- Zn2SnO4 (P4122):Ta_Zn 6.25%, 1.5×10²¹ cm⁻³, charge-neutral periodic doping, site bonded to 6 oxygen atoms, cell fixed to the undoped r2SCAN lattice, dopant site symmetry 1, no spin-orbit interaction: TASK on r2SCAN geometries (remark: not checked against measurements; its carriers are neither clearly free nor bound) calculated centroid of the lowest majority-spin in-gap impurity band above the VBM 0.12 eV, calculated E_min(IB, majority spin) − E_VBM for the lowest in-gap impurity band 0.02 eV, calculated upper edge of the lowest majority-spin in-gap impurity band above the VBM 0.23 eV, fractional occupation of the lowest-energy majority-spin impurity band in the gap 100 %, Ta weight of the lowest majority-spin impurity band in the band gap 1 %, share on Ta's neighbours of the lowest majority-spin impurity band in the gap 7 %
- m-HfO2, lanthanum-silicon pair (La(Hf)–Si(Hf)), lowest-energy structure taken separately for each charge: HSE06 (remark: not checked against measurements) trace of the relaxation volume tensor for q = -1, EF at the VBM 12.1 Å^3, relaxation volume of the defect with charge -1, electron chemical potential at the CBM 12.0 Å^3, slope of defect formation energy vs. (001) biaxial tensile strain, charge state -1, Fermi level at VBM -173 meV/%, first derivative of the defect formation energy with respect to tensile strain, [100] uniaxial stress, q = -1, Fermi level pinned at the top of the valence band -165 meV/%
- α-cristobalite SiO2(101) with 4.9 single silanols per nm², gain peak (mostly the C-O stretch of CO bonded to Mo; the 3rd highest in wavenumber of 4 such) in the infrared difference spectrum (after less before, reacting groups only, field normal to the surface, 20 cm-1 line width) of the step Mo(CO)6 → Mo(CO)5* + CO, 1.6 nm² cell: r2SCAN+rVV10 (remark: such values missed their lab check in r2SCAN+rVV10; the product may have lower forms) harmonic frequency 2001 cm⁻¹
- solid Zr(C11H20N3)(iPr-guan)(NMe2)2 (C11H20N3 has SMILES CC(C)(C)n1ccn(C(C)(C)C)c1=[N-]), molecular crystal, space group P212121, 4 formula units per primitive cell, hypothetical packing copied from the Ti analogue: r2SCAN+rVV10//rev-vdW-DF2 (remark: the same calculation in rev-vdW-DF2 missed its lab check on differences between like compounds) sublimation energy excluding zero-point and thermal contributions 153.1 kJ/mol, enthalpy of sublimation at 298 K, estimated as the static sublimation energy minus 2RT 148.2 kJ/mol